## Cu3Au-type MnPd3
PBEsol results
net moment: 1.12 μB/atom